First-principles data

r²SCAN on r²SCAN+rVV10 geometries predicts that an N atom (bonded to 2 O and La of the surface) of reacted NF3 (split into NO (with O from the slab, on La and O) and 3 × F (on La)) on clean hexagonal La2O3(0001) (coverage 0.83 per nm²) (remark: other products may be lower) has a Bader charge of N (ground state) of 0.52 e.

r²SCAN on r²SCAN+rVV10 geometries predicts that an N atom (bonded to H and 2 C, and to Hf of the surface) of intact adsorbed HNMe2 on clean (001)-oriented monoclinic HfO2 surface (coverage 0.95 per nm²) (remark: the surface is metastable, as it has a lower form) has a Bader charge of N (ground state) of -1.21 e, a Bader charge of N (with the core hole, counting its charge) of -1.21 e and an adsorbate's gain of Bader electrons with the core hole (which overstates the charge transfer) of 0.18.

r²SCAN on r²SCAN+rVV10 geometries predicts that an N atom (in C3H8N; bonded to 2 C, and to 2 Mo of the surface) of reacted Hf(NEtMe)4 (split into C9H24HfN3 (on Mo and O) and C3H8N (on Mo)) on O(2×1)/Mo(110) with threefold-hollow adsorption at θ_O = 0.5 (coverage 0.55 per nm²) (remark: other products may be lower) has a Bader charge of N (ground state) of -1.18 e, a Bader charge of N (with the core hole, counting its charge) of -1.18 e and an adsorbate's gain of Bader electrons with the core hole (which overstates the charge transfer) of 0.61.

r²SCAN on r²SCAN+rVV10 geometries predicts that a surface N atom (bonded to 3 Ga, and to Al of the adsorbate; level with the adsorbate-free surface's top heavy atom) beside reacted AlMe2(OiPr) (split into C4H10AlO (on Ga and N) and CH3 (on Ga)) on clean GaN(10-10) surface (coverage 1.01 per nm²) (remark: other products may be lower) has a Bader charge of N (ground state) of -1.81 e and a Bader charge of N (with the core hole, counting its charge) of -1.45 e.